Simulation summary

Calculations on GaAlPSb in Cm with r2SCAN+rVV10 yield a calculated min. direct gap of 0.617 eV.
Calculations on Ge9Si5 in Cm with r2SCAN meta-GGA yield a lattice parameter a of 17.20 Å, a b lattice parameter of 3.947 Å and a c of 9.668 Å.